{"formula": "VTaSe5", "sg": "No. 107", "case": "at 1 gigapascals", "xc": "DFT (PBEsol)", "V/N [Å^3/atom]": 35}
{"formula": "AlGaB2N4", "sg": "No. 8", "case": "-3% [001] uniaxial strain", "xc": "DFT (PBEsol)", "longest center-to-vertex distance in the B coordination polyhedron [Å]": 1.707, "strain averaged over the two transverse directions [%]": 0.721}
{"formula": "PdNi3", "sg": "No. 187", "xc": "EAM (force field)", "Voigt–Reuss–Hill shear modulus [GPa]": 54.99, "E_VRH [GPa]": 146.0, "elastic stiffness constant C11 [GPa]": 240.2, "elastic stiffness constant C12 [GPa]": 124.6, "elastic stiffness constant C13 [GPa]": 79.19, "elastic stiffness constant C33 [GPa]": 228.0}
{"formula": "TaSbO5", "sg": "No. 65", "case": "at 5 gigapascals", "xc": "DFT (PBEsol)", "V/N [Å^3/atom]": 18}